DFT results

We ran PBE on ScPdC2 (P4/nmm) and found that its formation energy per atom is -0.1 eV per atom. When InGaS2 (R3m) is calculated with PBEsol+D3(BJ), the formation energy per atom is -0.6 eV per atom. When TiTaNbN3 (Imm2) is calculated with PBE, the formation energy per atom is -1.2 eV per atom. When rhombohedral KNbSe3 (R3m, rhombohedral) is calculated with PBE, the formation energy per atom is -0.8 eV per atom. When tetragonal CuGaBSe4 (I-4, tetragonal) is calculated with PBE, the formation energy per atom is -0.3 eV per atom. We ran MACE-MPA-0 (machine-learned potential) on trigonal AlBN2 (P3m1, trigonal) and found that its formation energy per atom is -1.0 eV per atom. When zinc-blende BaS is calculated with r2SCAN, the formation energy per atom is -2.2 eV per atom. Experimentally, BaS (Fm-3m) has a formation enthalpy of -465 kJ/mol (293 K). When tetragonal ZrAu2 (I4/mmm, tetragonal) is calculated with SCAN (remark: doubtful: it includes the strain energy of another functional's geometry), the formation energy per atom is -0.8 eV per atom. We ran PBEsol on RuSi (P63/mmc) (started as wurtzite) and found that its formation energy per atom is 0.0 eV per atom. In experiments on RuSi (phase not stated), the formation enthalpy is -67 kJ/mol (298 K). When orthorhombic Fe2PtNi (Pmmm, orthorhombic) is calculated with PW91 (remark: doubtful: it includes the strain energy of another functional's geometry), the formation energy per atom is -0.2 eV per atom. We ran PET-OMAD-S (machine-learned potential) on TaWN2 (Imm2) and found that its formation energy per atom is -0.9 eV per atom. When trigonal Mg4GeHfO8 (P3m1, trigonal) is calculated with LAK (remark: doubtful: it includes the strain energy of another functional's geometry), the formation energy per atom is -2.8 eV per atom.